{"formula": "Ga₃N₂P", "sg": "Cm, no. 8", "case": "antimony on the nitrogen site (site 3 of 4), 1 in 12", "xc": "DFT-HSE06", "calculated widest gap near the Fermi level [eV]": 0.748, "calculated gap between filled and empty levels [eV]": 0.748}
{"formula": "chalcopyrite ZnSiP2", "sg": "I-42d", "case": "Ru substituting for Zn, 10% Ru", "xc": "DFT-r2SCAN", "calculated widest gap near the Fermi level [eV]": 0.450, "calculated gap between filled and empty levels [eV]": 0.424, "lab value": "undoped ZnSiP2 (chalcopyrite, I-42d): band gap 2.07 eV"}